Computed values

PtSeTe (P3m1, #156), sulfur atom occupying a selenium lattice site (S_Se), site fraction 1/9 by rev-vdW-DF2 (remark: doubtful) → density of states within about 0.4 eV of the Fermi level 0.320 states/eV per atom
Ti2TaAl5 (P4/mmm, #123), niobium atom occupying a tantalum lattice site (Nb_Ta), site fraction 1/4 by PBE → density of states within about 0.4 eV of the Fermi level 0.502 states/eV per atom
NbMoSe4 (Pmma) by rSCAN (remark: doubtful) → density of states within about 0.4 eV of the Fermi level 0.475 states/eV per atom
TaWMoN3 (P3m1, #156), neutral carbon interstitial (C_i), 24-atom simulation cell by PBEsol → density of states within about 0.4 eV of the Fermi level 0.355 states/eV per atom